DFT results

Compound  Symmetry  Functional  Bulk modulus [GPa]
monoclinic In3TlBa4Sb4  Cm, no. 8  DFT-r2SCAN  31